Simulation summary

formula  system  method  remark  Fermi level, counted upwards from the conduction band minimum, at which the ion takes two electrons and parts into a neutral O vacancy and a distant ion (charge +1) [eV]
fluorine incorporated in place of oxygen in an amorphous oxide of In, Ga and Zn in the atomic ratio 1:3:2  O site with d(O–Ga) = 1.89 Å and d(O–Zn) = 1.99, 1.99, 2.00 Å in the defect-free cell  HSE06 (relaxed in HSE06)  a learned potential made the glass; not checked against measurements; one site in one model  0.59
F on O's site in amorphous In-Zn oxide (In:Zn = 1:3)  at an O site originally bonded to Zn at 2.02 Å, In at 2.11 Å, In at 2.11 Å, In at 2.45 Å  HISS  a learned potential made the glass; not checked against measurements; one site in one model  0.78
substitutional Cl at the O site in low-density amorphous InGaZnO₄ (ρ = 4.75 g/cm³)  oxygen site, original nearest neighbors: Ga 1.82 Å, In 2.06 Å, In 2.11 Å  HISS  a learned potential made the glass; not checked against measurements; one site in one model; a lower form of another sort isn't counted  -0.52
F on O's site in amorphous Ga-Zn oxide (Ga:Zn = 5:1)  mean over sites  HSE  a learned potential made the glass; not checked against measurements  -0.09
fluorine incorporated in place of oxygen in an amorphous oxide of In, Ga and Zn in the atomic ratio 1:1:2  O site originally coordinated by two Ga at 1.80 and 1.88 Å and one Zn at 1.96 Å  HSE06 (relaxed in HSE06)  a learned potential made the glass; not checked against measurements; one site in one model  0.24
substitutional F on the O site in amorphous Ga-Zn-O (Ga:Zn = 2:1)  avg. over sites  HSE  a learned potential made the glass; not checked against measurements  0.12
Cl on O's site in amorphous In-Ga-Zn oxide (In:Ga:Zn = 1:4:1)  at an O site originally bonded to Ga at 1.83 Å, Ga at 1.92 Å, Ga at 2.15 Å  r²SCAN  a learned potential made the glass; not checked against measurements; one site in one model  0.69
fluorine incorporated in place of oxygen in an amorphous oxide of In, Ga and Zn in the atomic ratio 1:2:1  O site originally coordinated by two Ga at 1.84 and 1.87 Å and one Zn at 2.33 Å  HSE06 (relaxed in HSE06)  a learned potential made the glass; not checked against measurements; one site in one model  0.53
substitutional Cl on the O site in amorphous Ga-Zn-O (Ga:Zn = 1:2)  O site with d(O–Ga) = 1.89 Å and d(O–Zn) = 1.96, 2.01, 2.02 Å in the defect-free cell  HSE06 (relaxed in HSE06)  a learned potential made the glass; not checked against measurements; one site in one model  0.27
F on O's site in amorphous In-Zn oxide (In:Zn = 5:1)  mean over sites  r²SCAN  a learned potential made the glass; not checked against measurements; the sites that gave a value needn't be typical; some of the neutral vacancies are shallow in r2SCAN, and may ionise in a larger cell  1.25